First-principles data

DFT-PBE predicts that tetragonal AlScN₂ (#123) has a calculated Eg of 0.67 eV. DFT-PBE predicts that the (112̄0) surface of trigonal Nb₂Ta₂CN₃ (#156) (4.5 Å thick) has a calculated Eg of 0.00 eV. DFT (LDA) predicts that rhombohedral InScO₃ (#148) has a calculated Eg of 2.93 eV. DFT-PBE predicts that the (100) surface of beta-Ga₂O₃ (11.9 Å thick) has a calculated Eg of 2.26 eV. In the lab, bulk Ga2O3 (β, C2/m) shows an optical gap of 4.7 eV (single crystal, (100) face, UV transmission). HSE06@PBE predicts that trigonal In₂PAs (#156) has a calculated Eg of 0.75 eV. HSE06@PBE gives the (010) surface of Mg2CdO3 (Immm) (4.4 Å film) a calculated Eg of 3.23 eV. DFT-PBE gives the (112̄0) surface of rhombohedral HgCdSSe (#160) (8.4 Å thick) a calculated Eg of 1.13 eV. DFT-r2SCAN gives the (101̄0) surface of hexagonal Ni₂HfSb (#194) (10.8 Å thick) a calculated Eg of 0.00 eV. DFT-HSE06 gives cubic HgCd₃Te₄ (#215) a calculated Eg of 0.99 eV. Experiment gives Cd0.75Hg0.25Te (alloy, F-43m) an optical gap of 1.15 eV (film, electrodeposited as x = 0.72, annealed at 300 C with Hg loss, optical absorption). DFT (LDA) predicts that the (010) surface of TiCoSi (Pnma) (7.3 Å film) has a calculated Eg of 0.00 eV. DFT-PBEsol gives the (001) surface of maslovite (BiPtTe) (6.8 Å thick) a calculated Eg of 0.28 eV. As measured, bulk BiPtTe (pyrite type) has a band gap of 0 eV (a metal, no gap). PBE+D3(BJ) gives monoclinic K₆CTe (#12) a calculated Eg of 0.00 eV. PBE0@PBE predicts that the (100) surface of tetragonal SiO₂ (#141) (7.1 Å thick) has a calculated Eg of 6.98 eV. Experiment gives bulk SiO2 (amorphous, fused silica) a band gap of 9.0 eV (298 K). PBE0@PBE gives the (101̄0) surface of wurtzite CdS (#186) (7.2 Å thick) a calculated Eg of 3.23 eV. In experiments on bulk CdS (P63mc), the band gap is 2.4 eV (295 K). PBE+SOC predicts that rock-salt PbTe (#225) (remark: doubtful: the gap is so narrow that the bands may be crossed or inverted) has a calculated Eg of 0.14 eV. When PbTe (Fm-3m) is measured, the band gap is 0.31 eV (direct). DFT-HSE06 predicts that monoclinic GeHf₂N₄ (#11) has a calculated Eg of 2.74 eV.